Calculated properties

Within AM05, Cu$_{2}$HgSnSe$_{3}$S (space group Cm, no. 8) (remark: doubtful: it includes the strain energy of another functional's geometry) is found to have an energy of mixing from Cu2HgSnSe4 and Cu2HgSnS4 in the I-42m structure of 1.834 meV/atom. Cu₂HgSnSeS₃ (space group Cm) was studied in r²SCAN, where its energy of mixing from Cu2HgSnSe4 and Cu2HgSnS4 in the I-42m structure equals 2.597 meV/atom.